{"formula": "gas-phase reaction CI3 → CI2 + I", "xc": "r2SCAN-D4//PBE0-D3(BJ)", "remark": "the program warned about an electronic state", "bond dissociation enthalpy at 298 K [kJ/mol]": 186.8}
{"formula": "gas-phase reaction Ge(dmap)2 + H2O → Ge(OH)(dmap) + Hdmap", "case": "dmap: 1-dimethylamino-2-propoxo", "xc": "CCSD(T)//PBE0-D3(BJ)", "remark": "not checked against measurements; the barrier from the reactants' complex may be much higher", "activation enthalpy at 298 K (one step, from separated reactants) [kJ/mol]": 62.6}
{"formula": "polar orthorhombic HfO2 (space group 29) with cation-site La at 6.25% and compensating O vacancies on 1.56% of the O sublattice", "case": "(001) film, in-plane biaxial strain -1%, a single quasi-random Hf30La2O63 configuration", "xc": "r2SCAN+rVV10", "mean Born effective charge of La [e]": 4.31, "mean Born effective charge of Hf [e]": 5.18, "mean Born effective charge of O [e]": -2.60}
{"formula": "(NH2 + H)/Si(100)-(2×1) (one pair per dimer, all NH2 on one side of the row)", "case": "C atom (in C5H8O2; bonded to 2 C and O) of reacted acetylacetone (enol) (inserted into a surface Si-Si bond), surface concentration Γ = 0.85 nm⁻²", "xc": "r2SCAN ΔSCF on r2SCAN+rVV10 geometries", "remark": "not checked against measurements; other products may be lower", "core-level C 1s binding-energy shift (relative to C bonded to O and 2 C in gaseous Hacac, 1.31, 1.38 and 1.49 Å from its heavy neighbours) [eV]": -2.55, "initial-state part of the C 1s shift (relative to C bonded to O and 2 C in gaseous Hacac, 1.31, 1.38 and 1.49 Å from its heavy neighbours) [eV]": -0.88, "final-state (screening) part of the C 1s shift (relative to C bonded to O and 2 C in gaseous Hacac, 1.31, 1.38 and 1.49 Å from its heavy neighbours) [eV]": -1.67}
{"formula": "SiBCN (amorphous, 8 at% H, model formula Si28B24N54C8H10)", "case": "reaction B-C + HF → B-F + H-C of one molecule with one B-C bond, at one 1.55 Å bond picked for a low transition state, with the attacked B bonded to 2 N and 1 C, and the leaving C to 3 B and 1 Si at angles of 93°, 99° and 105° to the bond, in the product", "xc": "r2SCAN+rVV10", "remark": "the glass is a bond-switching model", "distance from the attacked B to the leaving C [Å]": 2.45, "distance from the attacked B to the molecule's F [Å]": 1.37, "distance from the molecule's F to the transferred H [Å]": 3.85, "distance from the leaving C to the transferred H [Å]": 1.12}
{"formula": "W in place of one Al atom 2.1 Å below the Al/Ru-terminated RuAl(110) surface", "xc": "r2SCAN+rVV10 on rescaled rev-vdW-DF2 geometries", "remark": "the same calculation in rev-vdW-DF2 missed its lab check on pure metals; the slab may have a lower magnetic state", "substitution energy (W taken from solid W, Al returned to solid Al) [eV]": 0.28, "segregation energy (from the like site 4.2 Å deep, negative if this site is favored) [eV]": -0.01}
{"formula": "the reaction W((CH3)3CN)(N(CH3)2)2* → W(N(CH3)2)2* + (CH3)3CN* on Si-terminated tetragonal WSi2(112)", "xc": "rev-vdW-DF2", "remark": "this method puts whole depositions too far uphill", "reaction energy (each species adsorbed separately) [eV]": -0.32}
{"formula": "Mo vacancy near the interface of h-BN on monolayer MoS2", "case": "3.1 Å into the 2D MoS2 monolayer from interface 2, 6 S nearest neighbours", "xc": "HSE06+D3(BJ)", "remark": "one site in one model; the carrier is trapped on other atoms nearby; not converged with the cell's size; a broken-symmetry spin state; this method missed its lab check", "effective correlation energy U (charge +1) [eV]": 0.42, "effective correlation energy U (charge 0) [eV]": 0.84, "effective correlation energy U (charge -1) [eV]": 0.73, "effective correlation energy U (charge -2) [eV]": 0.85}
{"formula": "α-cristobalite SiO2(101) surface with 4.9 single silanols/nm²", "case": "etch step (*O)SiF3 + HCl(g) → *OH + SiClF3(g) (HCl breaking the last Si-O back bond), simulation cell of 1.63 nm²", "xc": "r2SCAN+rVV10", "remark": "this method missed its lab check on barriers", "activation barrier (from the adsorbed state) [eV]": 1.19, "transition-state energy (relative to the separated reactants) [eV]": 0.76, "reverse barrier (from the adsorbed products) [eV]": 0.60}
{"formula": "InAs", "sg": "F-43m, No. 216", "case": "under [100] uniaxial tensile stress", "xc": "RPBE", "true tensile stress (at 15% tensile strain) [GPa]": 7.38, "true tensile stress (at 17.5% tensile strain) [GPa]": 8.49, "true tensile stress (at 20% tensile strain) [GPa]": 9.45, "true tensile stress (at 22.5% tensile strain) [GPa]": 10.3, "true tensile stress (at 25% tensile strain) [GPa]": 10.9, "true tensile stress (at 27.5% tensile strain) [GPa]": 11.3}
{"formula": "H-doped Σ11 (113)[1-10] symmetric tilt grain boundary in fcc Al", "case": "solute concentration at the boundary of 1 atom/0.93 nm²", "xc": "GGA-PBEsol", "remark": "the same calculation in r2SCAN missed its lab check", "segregation energy from an interstitial site in bulk Al (negative if bound) (most stable site) [eV]": -0.14}
{"formula": "*CH3 + *O → *CH2 + *OH on Co(0001)", "xc": "harmonic transition-state theory on r2SCAN+rVV10//rev-vdW-DF2", "remark": "the same calculation in rev-vdW-DF2 missed its lab check on barriers", "log10 of the forward rate constant in s⁻¹ (200 °C, per site at unit coverages)": 1.5, "log10 of the forward rate constant in s⁻¹ (300 °C, per site at unit coverages)": 3.5, "log10 of the forward rate constant in s⁻¹ (400 °C, per site at unit coverages)": 5.0, "log10 of the backward rate constant in s⁻¹ (300 °C, per site at unit coverages)": 6.6}
{"formula": "SiC", "sg": "P6_3mc, No. 186", "case": "4H, uniaxial tensile stress along [2-1-13]", "xc": "r2SCAN meta-GGA", "stiffness of the softest long-wavelength acoustic wave (at 15% tensile strain) [GPa]": 68.4}
{"formula": "the gas-phase dissociative ionization e⁻ + SnMe3(CH2tBu) → SnMe3⁺ + CH2tBu + 2 e⁻", "xc": "r2SCAN-D4//ωB97X-D3(BJ)", "remark": "not checked against measurements", "thermochemical threshold energy at 0 K [eV]": 8.97}
{"formula": "manganese impurity at the Σ5 (210)[001] symmetric tilt boundary in fcc iridium", "case": "substitutional solute on the Ir site, 6.05 atoms nm⁻²", "xc": "DFT-LDA", "magnetic moment of the Mn solute [μB]": 3.52}
{"formula": "bare Ru(0001) surface", "case": "N atom (bonded to 2 H and C, and to Ru of the surface) of intact adsorbed tBuNH2, surface concentration Γ = 0.99 nm⁻²", "xc": "r2SCAN ΔSCF on r2SCAN+rVV10 geometries", "remark": "its lab check passed, but had no case like this", "core-level N 1s binding energy (from the Fermi level, calibrated to one measured line) [eV]": 399.53}